Calculated properties

clean Ru(0001) compared with amorphous HfO2 with an OH density of 6.7 nm⁻², initial uptake of (ethylcyclopentadienyl)(pyrrolyl)ruthenium with no inhibitor, precursor at 10 Pa by transition-state theory on rev-vdW-DF2//r2SCAN+rVV10 (no better than guessing on published processes) (remark: this method missed its lab check on sticking probabilities; first steps on ideal surfaces, not a film's selectivity; one patch of a glass that a learned potential made; the limits are for a further step that takes 1 s or no time; this approach missed its lab check on selectivity; uptake on HfO2 may be too high; uptake on Ru(0001) may be too high) → log10 uptake-rate ratio, Ru(0001) over HfO2, at 150 °C (lower bound) 0.0, maximum log10 ratio of uptake rates, Ru(0001) over HfO2, at 150 °C (upper bound) 8.2